sellaite (MgF2), (1 0 1) face, 10.3 Å thick layer by HSE06@PBE → electron affinity χ 1.84 eV